Relaxed structures from a DFT study of B on Mg's site next to a vacancy of O in MgO (Fm-3m)

They can include metastable forms, forms that only their symmetry keeps from distorting, and reference structures, such as a clean host or a free molecule. Many lattices were held, and may come from another functional. Learned potentials proposed many of the starting structures, and made any amorphous part.

A supercell with the defect (1 B, 38 Mg and 38 O atoms, charge +1), relaxed in r2SCAN:
77
Lattice="-6.3057 4.2038 -6.3057 4.2038 6.3057 -6.3057 6.3057 -4.2038 -6.3057" pbc="T T T"
Mg 2.106 4.229 -14.72
O 4.196 4.187 -14.692
Mg 6.3 4.2 -14.69
O 2.088 6.312 -14.698
Mg 2.024 2.133 -12.617
O 4.144 2.054 -12.615
Mg 6.273 2.113 -12.599
O 8.271 2.104 -12.613
O 0.005 2.237 -12.614
Mg 0 4.229 -12.6
O 2.11 4.231 -12.61
Mg 4.192 4.189 -12.625
O 6.276 4.206 -12.611
O -0.02 6.316 -12.604
Mg 2.112 6.297 -12.622
Mg 0.098 8.315 -12.592
Mg 0.001 2.044 -10.564
Mg 8.469 2.108 -10.567
Mg 2.028 -0.011 -10.463
O 4.163 -0.018 -10.539
Mg 6.318 0.012 -10.507
O 8.43 0.007 -10.529
O -2.1 2.105 -10.512
O 2.103 2.083 -10.525
Mg 4.18 2.069 -10.53
O 6.268 2.097 -10.508
Mg -2.074 4.185 -10.532
O 0.003 4.229 -10.494
Mg 2.086 4.21 -10.513
O 4.2 4.226 -10.513
Mg 6.323 4.179 -10.538
O -2.107 6.341 -10.545
Mg -0.01 6.31 -10.485
O 2.141 6.311 -10.473
O 0.002 8.405 -10.518
Mg -2.095 8.482 -10.464
O 0.003 0 -10.372
Mg 4.204 4.111 -8.503
Mg -4.114 4.205 -8.505
O 4.236 -2.134 -8.403
Mg -0.007 0.013 -8.384
O 2.122 -0.006 -8.386
Mg 4.2 -0.014 -8.408
O 6.303 0.023 -8.428
Mg -2.076 2.081 -8.434
O 0.011 2.125 -8.393
Mg 2.088 2.098 -8.407
O 4.201 2.104 -8.39
Mg 6.321 2.094 -8.438
O -2.111 4.201 -8.396
Mg 0.002 4.197 -8.422
O 2.14 4.223 -8.407
O 6.313 4.198 -8.417
O -4.221 6.277 -8.41
Mg -2.111 6.315 -8.411
O -0.033 6.303 -8.411
Mg 6.315 -2.033 -8.333
Mg 2.034 6.303 -8.331
B 4.732 5.781 -6.888
O -4.511 4.107 -6.39
O 4.301 4.516 -6.39
Mg 4.269 -2.166 -6.301
O 0.006 0.021 -6.325
Mg 2.119 -0.021 -6.319
O 4.195 -0.007 -6.306
Mg 4.198 2.009 -6.306
O -2.099 2.116 -6.3
Mg 0.024 2.119 -6.317
O 2.14 2.149 -6.308
Mg -2.014 4.192 -6.307
O -0.001 4.191 -6.301
Mg 2.081 4.287 -6.311
Mg 0.004 0.006 -4.331
O 2.083 0.002 -4.209
Mg -2.087 2.096 -4.176
O 0.012 2.074 -4.169
Mg 2.109 2.128 -4.216

A supercell with the defect (1 B, 38 Mg and 38 O atoms, charge +1), relaxed in HSE06:
77
Lattice="-6.3057 4.2038 -6.3057 4.2038 6.3057 -6.3057 6.3057 -4.2038 -6.3057" pbc="T T T"
Mg 2.106 4.229 -14.72
O 4.196 4.186 -14.691
Mg 6.301 4.199 -14.689
O 2.088 6.312 -14.697
Mg 2.024 2.134 -12.618
O 4.143 2.052 -12.614
Mg 6.273 2.113 -12.599
O 8.27 2.105 -12.613
O 0.005 2.238 -12.614
Mg 0 4.229 -12.6
O 2.111 4.231 -12.61
Mg 4.192 4.189 -12.625
O 6.275 4.206 -12.61
O -0.021 6.316 -12.604
Mg 2.113 6.297 -12.622
Mg 0.1 8.313 -12.592
Mg 0.002 2.043 -10.564
Mg 8.47 2.108 -10.568
Mg 2.028 -0.012 -10.461
O 4.162 -0.018 -10.54
Mg 6.318 0.012 -10.506
O 8.431 0.007 -10.529
O -2.1 2.105 -10.512
O 2.103 2.083 -10.525
Mg 4.179 2.068 -10.53
O 6.267 2.097 -10.508
Mg -2.074 4.185 -10.532
O 0.003 4.229 -10.493
Mg 2.085 4.21 -10.513
O 4.199 4.227 -10.514
Mg 6.324 4.178 -10.538
O -2.107 6.342 -10.545
Mg -0.01 6.31 -10.484
O 2.142 6.311 -10.472
O 0.002 8.405 -10.518
Mg -2.094 8.483 -10.462
O 0.003 0.001 -10.368
Mg 4.204 4.112 -8.507
Mg -4.115 4.205 -8.509
O 4.236 -2.135 -8.403
Mg -0.007 0.013 -8.383
O 2.123 -0.007 -8.386
Mg 4.201 -0.014 -8.408
O 6.303 0.023 -8.429
Mg -2.076 2.081 -8.434
O 0.011 2.126 -8.393
Mg 2.088 2.098 -8.406
O 4.2 2.104 -8.389
Mg 6.321 2.094 -8.439
O -2.112 4.201 -8.395
Mg 0.002 4.197 -8.422
O 2.141 4.224 -8.407
O 6.313 4.198 -8.417
O -4.221 6.277 -8.41
Mg -2.112 6.315 -8.411
O -0.033 6.303 -8.411
Mg 6.316 -2.035 -8.332
Mg 2.035 6.303 -8.33
B 4.737 5.777 -6.888
O -4.519 4.106 -6.393
O 4.302 4.525 -6.394
Mg 4.27 -2.166 -6.301
O 0.007 0.022 -6.325
Mg 2.119 -0.022 -6.319
O 4.194 -0.008 -6.305
Mg 4.197 2.006 -6.306
O -2.099 2.116 -6.3
Mg 0.025 2.119 -6.316
O 2.141 2.151 -6.308
Mg -2.012 4.192 -6.307
O -0.001 4.19 -6.3
Mg 2.079 4.288 -6.312
Mg 0.003 0.006 -4.331
O 2.082 0.002 -4.21
Mg -2.087 2.096 -4.175
O 0.012 2.073 -4.168
Mg 2.109 2.129 -4.217

A supercell with the defect (1 B, 38 Mg and 38 O atoms, charge +1), relaxed in PBEsol:
77
Lattice="-6.3057 4.2038 -6.3057 4.2038 6.3057 -6.3057 6.3057 -4.2038 -6.3057" pbc="T T T"
Mg 2.105 4.226 -14.72
O 4.196 4.186 -14.693
Mg 6.303 4.198 -14.692
O 2.087 6.312 -14.699
Mg 2.027 2.131 -12.618
O 4.144 2.054 -12.615
Mg 6.275 2.112 -12.601
O 8.281 2.103 -12.613
O 0.005 2.225 -12.614
Mg -0.001 4.225 -12.603
O 2.109 4.229 -12.611
Mg 4.193 4.19 -12.625
O 6.279 4.205 -12.611
O -0.021 6.316 -12.606
Mg 2.112 6.298 -12.622
Mg 0.095 8.318 -12.594
Mg 0.001 2.044 -10.563
Mg 8.468 2.108 -10.566
Mg 2.031 -0.011 -10.464
O 4.163 -0.017 -10.54
Mg 6.318 0.01 -10.506
O 8.43 0.005 -10.529
O -2.101 2.105 -10.51
O 2.104 2.084 -10.525
Mg 4.182 2.071 -10.529
O 6.271 2.097 -10.508
Mg -2.075 4.186 -10.531
O 0.003 4.226 -10.496
Mg 2.086 4.207 -10.515
O 4.201 4.225 -10.515
Mg 6.324 4.179 -10.538
O -2.106 6.342 -10.545
Mg -0.007 6.309 -10.486
O 2.139 6.31 -10.475
O 0.002 8.405 -10.52
Mg -2.095 8.48 -10.465
O 0.004 0 -10.378
Mg 4.205 4.12 -8.503
Mg -4.123 4.205 -8.505
O 4.234 -2.134 -8.405
Mg -0.006 0.012 -8.385
O 2.123 -0.006 -8.387
Mg 4.202 -0.015 -8.408
O 6.303 0.02 -8.428
Mg -2.076 2.083 -8.433
O 0.011 2.125 -8.395
Mg 2.09 2.098 -8.408
O 4.202 2.105 -8.389
Mg 6.321 2.093 -8.437
O -2.113 4.202 -8.395
Mg 0.004 4.198 -8.421
O 2.142 4.222 -8.408
O 6.308 4.204 -8.412
O -4.22 6.277 -8.411
Mg -2.111 6.314 -8.413
O -0.03 6.301 -8.412
Mg 6.314 -2.048 -8.335
Mg 2.048 6.302 -8.332
B 4.716 5.799 -6.868
O -4.519 4.118 -6.384
O 4.291 4.525 -6.385
Mg 4.267 -2.166 -6.301
O 0.007 0.02 -6.325
Mg 2.118 -0.02 -6.32
O 4.196 -0.01 -6.306
Mg 4.199 2.011 -6.307
O -2.099 2.117 -6.301
Mg 0.024 2.118 -6.316
O 2.141 2.15 -6.309
Mg -2.017 4.194 -6.308
O 0 4.191 -6.301
Mg 2.082 4.284 -6.311
Mg 0.003 0.005 -4.322
O 2.084 0.003 -4.212
Mg -2.088 2.096 -4.178
O 0.011 2.074 -4.17
Mg 2.109 2.127 -4.216

A supercell with the defect (1 B, 38 Mg and 38 O atoms, charge +1), relaxed in RPBE:
77
Lattice="-6.3057 4.2038 -6.3057 4.2038 6.3057 -6.3057 6.3057 -4.2038 -6.3057" pbc="T T T"
Mg 2.103 4.223 -14.721
O 4.196 4.186 -14.694
Mg 6.304 4.197 -14.694
O 2.087 6.312 -14.7
Mg 2.028 2.128 -12.617
O 4.144 2.055 -12.615
Mg 6.278 2.111 -12.603
O 8.293 2.104 -12.613
O 0.003 2.213 -12.614
Mg -0.002 4.221 -12.604
O 2.108 4.228 -12.611
Mg 4.194 4.19 -12.625
O 6.282 4.205 -12.611
O -0.021 6.317 -12.606
Mg 2.112 6.298 -12.621
Mg 0.091 8.322 -12.596
Mg 0 2.044 -10.562
Mg 8.467 2.108 -10.564
Mg 2.03 -0.009 -10.468
O 4.161 -0.017 -10.541
Mg 6.317 0.008 -10.506
O 8.429 0.004 -10.528
O -2.103 2.107 -10.509
O 2.105 2.085 -10.525
Mg 4.184 2.073 -10.527
O 6.273 2.097 -10.508
Mg -2.076 4.188 -10.529
O 0.004 4.223 -10.496
Mg 2.086 4.206 -10.515
O 4.202 4.227 -10.514
Mg 6.324 4.18 -10.537
O -2.106 6.343 -10.546
Mg -0.004 6.308 -10.486
O 2.142 6.309 -10.472
O 0.002 8.406 -10.522
Mg -2.095 8.48 -10.469
O 0.002 0.001 -10.385
Mg 4.205 4.127 -8.501
Mg -4.13 4.206 -8.503
O 4.236 -2.136 -8.406
Mg -0.006 0.011 -8.387
O 2.123 -0.007 -8.389
Mg 4.203 -0.017 -8.409
O 6.302 0.016 -8.427
Mg -2.076 2.085 -8.432
O 0.012 2.125 -8.396
Mg 2.091 2.098 -8.409
O 4.204 2.107 -8.389
Mg 6.32 2.093 -8.436
O -2.114 4.203 -8.394
Mg 0.006 4.2 -8.42
O 2.144 4.224 -8.408
O 6.306 4.206 -8.412
O -4.222 6.274 -8.411
Mg -2.11 6.314 -8.413
O -0.027 6.301 -8.411
Mg 6.313 -2.062 -8.335
Mg 2.061 6.302 -8.332
B 4.708 5.807 -6.878
O -4.52 4.125 -6.386
O 4.285 4.526 -6.387
Mg 4.265 -2.165 -6.3
O 0.007 0.02 -6.324
Mg 2.118 -0.018 -6.32
O 4.195 -0.01 -6.306
Mg 4.2 2.017 -6.308
O -2.1 2.118 -6.301
Mg 0.024 2.117 -6.315
O 2.141 2.151 -6.309
Mg -2.023 4.195 -6.309
O 0.001 4.191 -6.3
Mg 2.086 4.283 -6.311
Mg 0.003 0.004 -4.315
O 2.081 0.003 -4.21
Mg -2.089 2.096 -4.179
O 0.01 2.071 -4.166
Mg 2.108 2.127 -4.215
